First-principles data

a-SiO<sub>2</sub> with F at an areal density of 4.1 × 10¹⁴ cm⁻², etch step (*O)SiF3 + CHF3(g) → *OCHF2 + SiF4(g) (CHF3 breaking the last Si-O back bond; once the site has reacted with 2 HF), four-coordinate Si site, Si-F = 1.56/1.57/1.57 Å and Si-O = 1.60 Å in the initial state, 1.60 Å bond dissociates, 1.45 nm² periodic cell | r2SCAN+rVV10 (remark: one edge is a state of the slab's back; one patch of a glass that a learned potential made; one site of one small amorphous model; the surface is metastable, as it has a lower form) | lowest unoccupied energy level of the slab relative to vacuum after the reaction step and removal of any gaseous product -1.93 eV